Calculated properties

We ran vdW-DF-cx on Mo2C [P-31m] and found that its DOS within ~0.2 eV of E_F is 0.655 states/eV per atom.

When the (101) surface of Rh4NiIn5 [P4/mmm] (film 9.2 angstroms in thickness) is calculated with PBEsol, the DOS within ~0.2 eV of E_F is 0.633 states/eV per atom.

When the (100) surface of MgLaZn2In [I-4m2] (film 8.8 angstroms in thickness) is calculated with rev-vdW-DF2 (remark: doubtful), the DOS within ~0.2 eV of E_F is 0.687 states/eV per atom.

We ran HSE06 on the (100) surface of TiIrAl2 [I-4m2] (5.8 Å film) and found that its DOS within ~0.2 eV of E_F is 0.445 states/eV per atom.

We ran r²SCAN+SOC on the (11-20) surface of IrAg2CuAl4 [P3m1] (film 4.2 angstroms in thickness) and found that its DOS within ~0.2 eV of E_F is 0.488 states/eV per atom.

We ran r²SCAN on the (100) surface of Zr4N5 [I4/m] (film 14.4 angstroms in thickness) and found that its DOS within ~0.2 eV of E_F is 0.172 states/eV per atom.

When the (001) surface of TiNb2Si6 [C222] (film 13.1 angstroms in thickness) is calculated with PBEsol, the DOS within ~0.2 eV of E_F is 0.599 states/eV per atom.

We ran PBEsol on the (11-20) surface of CaAuAs [P-6m2] (10.8 Å film) and found that its DOS within ~0.2 eV of E_F is 0.317 states/eV per atom.

When the (10-10) surface of RhCo2NiAl4 [R-3m] (3.5 Å film) is calculated with LDA, the DOS within ~0.2 eV of E_F is 0.710 states/eV per atom, the spin polarization near the Fermi level is -6.16 % and the largest local spin magnetic moment μ_spin is 0.157 μB.

When the (100) surface of ZnAl [P4/nmm] (12.7 Å film) is calculated with LDA, the DOS within ~0.2 eV of E_F is 0.341 states/eV per atom.

When the (101) surface of Ti5Fe4Ga [P4/mmm] (film 11.5 angstroms in thickness) is calculated with r²SCAN+rVV10, the DOS within ~0.2 eV of E_F is 0.581 states/eV per atom.

We ran MS1 on the (100) surface of ZrNiSi [Imm2] (film 9.8 angstroms in thickness) and found that its DOS within ~0.2 eV of E_F is 0.680 states/eV per atom.

When In3Ga2PSb4 [Imm2] is calculated with r²SCAN, the DOS within ~0.2 eV of E_F is 0.017 states/eV per atom.

We ran HSE06 on the (010) surface of Pt7Cu5 [C2/m] (film 12.1 angstroms in thickness) and found that its DOS within ~0.2 eV of E_F is 0.686 states/eV per atom.

We ran LDA (VWN) on the (0001) surface of Nb3N2 [R-3c] (10.3 Å film) and found that its DOS within ~0.2 eV of E_F is 0.666 states/eV per atom.

When Pt2NiAg [R-3m] is calculated with BEEF-vdW, the DOS within ~0.2 eV of E_F is 1.111 states/eV per atom, the mean magnitude of the group velocity on the Fermi surface is 3.310 10⁵ m/s, the spin polarization near the Fermi level is -61.70 % and the largest local spin magnetic moment μ_spin is 0.814 μB.

We ran HISS on hexagonal TaB2 and found that its DOS within ~0.2 eV of E_F is 0.294 states/eV per atom and its mean magnitude of the group velocity on the Fermi surface is 10.17 10⁵ m/s.

When a sheet of AgBrCl [P21/m] (2 layers) is calculated with HSE12s+SOC, the DOS within ~0.2 eV of E_F is 0.561 states/eV per atom.

When SrCoNiP2 [I-4m2] is calculated with HSEsol, the DOS within ~0.2 eV of E_F is 0.354 states/eV per atom, the spin polarization near the Fermi level is 17.50 % and the largest local spin magnetic moment μ_spin is 1.418 μB.

We ran PBEsol on a (110) film of ScPt2In (about 9 Å thick) and found that its DOS within ~0.2 eV of E_F is 0.406 states/eV per atom.

When the (101) surface of Sr2YCu3O6 [P4/mmm] (3.6 Å film) is calculated with PBEsol, the DOS within ~0.2 eV of E_F is 1.278 states/eV per atom.

We ran r²SCAN+D3(BJ)+SOC on Ti3Pd3Ge2Si [P-62m] and found that its DOS within ~0.2 eV of E_F is 0.425 states/eV per atom.

When the (11-20) surface of Ta3AsP2 [P-6m2] (film 9.9 angstroms in thickness) is calculated with mBEEF, the DOS within ~0.2 eV of E_F is 0.361 states/eV per atom.

When BaAsF [Cmcm] is calculated with HSE06 (remark: doubtful), the DOS within ~0.2 eV of E_F is 0.139 states/eV per atom.